DFT results

With PET-OMat-S+D3(BJ) (machine-learned potential), we obtain for ZnSiS$_3$ [R$\bar{3}$] a volume of 17.6 Å³/atom. Calculations on ordered Mg$_{0.5}$Zn$_{0.5}$O [R3m] (at 5 GPa) with r2SCAN yield a volume of 11.4 Å³/atom.